First-principles data

Compound; System; Theory; Remark; Result
sapphire (Al2O3); Cl_O-Y_Al, charge 0, spin 1/2, about C1 symmetry, nucleus: Al with 5 O at 1.78 to 2.03 Å and 1 Cl at 2.12 Å, 4.15 Å from the atom with the most spin; PBEsol on HSE06 geometries; "this charge is never the stable one; the isotropic part lacks core polarization"; "²⁷Al isotropic hyperfine coupling constant 163 MHz; axial part b of the aluminum-27 hyperfine interaction (A∥ = A_iso + 2b) 2.54 MHz"
hydrogen-terminated 4H-SiC(0001) with one Si-H bond per top-layer Si atom; etch step (*C)3Si• + HCl(g) → (*C)3SiCl + H(g) (the dangling bond taking Cl from HCl), cell area 0.98 nm²; RPBE//r2SCAN+rVV10; "not checked against measurements; on the hexagonally stacked one of this polytype's two terraces"; "E_ads of the reactant (negative if bound) 0.04 eV; reaction energy from separated reactants to separated products 0.22 eV; E(adsorbed products) − E(separated reactants) 0.23 eV; desorption energy of the gas-phase product -0.01 eV"
diamond cubic Si; Au_Si-Mn_i, charge -1, spin 5/2, about C3v symmetry, nucleus: Si with 4 Si at 2.32 to 2.44 Å and 1 Mn at 2.50 Å, 2.5 Å from the atom with the most spin, mean of 3 alike; HSE06; sensitive to the k-mesh; "net spin within the atom's Voronoi cell 0.058 electrons; Ns↑ − Ns↓ in the atom's PAW sphere -0.002 electrons; l = 1 component of the spin population in the atom's PAW sphere 0.010 electrons; d-orbital spin population in the atom's PAW sphere 0.008 electrons"
OH⁻-induced Si-O bond cleavage of the Si(CH2OH)(OH)2-OSiH3 cluster (low-k film or silane monolayer model) in aqueous solution; associative pathway, 3 additional explicit waters, etchant concentration 1 mol/L; r2SCAN-D4/SMD//B3LYP-D4; this method missed its lab check; "free energy of the pre-reaction complex with respect to the isolated reactants at 25 °C -25.3 kJ mol⁻¹; G_rel of the Si–O bond-forming, H-transfer transition state TS1 (25 °C, zero at separated reactants) 24.2 kJ mol⁻¹; Gibbs free energy change for forming the intermediate adduct from the separated reactants at 25 °C -3.3 kJ mol⁻¹; Gibbs free energy of TS2 (Si–O bond cleavage) relative to the separated reactants at 25 °C 16.5 kJ mol⁻¹; G(product complex) − G(separated reactants) at 25 °C -22.3 kJ mol⁻¹"